Simulation summary

Formula; Case; Method; Remark; Effective coordination number of W; Mean bond length around W [Å]; Effective coordination number of O; Mean bond length around O [Å]
tetragonal (P42/nmc) Hf0.5Zr0.5O2 with Y on 12.5% of the cation sites and W on 6.25% of the cation sites; stress-free, one quasi-random Hf13Zr13Y4W2O64 cell; r2SCAN+rVV10; the tetragonal cell is distorted, and is tetragonal only on average; 5.4; 1.890; 3.1; 2.118